{"compound": "Ti2Se3", "space_group": "R-3, rhombohedral", "method": "PBEsol", "E_f [eV atom⁻¹]": -1.23}
{"compound": "La3Cu", "space_group": "Imm2", "system": "(100) surface, 9.0 Å film", "method": "HISS", "vacuum work function [eV]": 2.88}